Calculated properties

B3LYP-D4/C-PCM gives the SiF₃-SnH₃ + HO₂⁻ reaction in aqueous solution (Si–Sn bond oxidation, SiGeSn cluster model) (3 further explicit waters, etchant at 1 mol/L, multistep oxidation) (remark: this method missed its lab check) a Gibbs free energy rise ΔG (25 °C, between the two barrier-defining points of ωB97M-V) of 21.3 kJ/mol.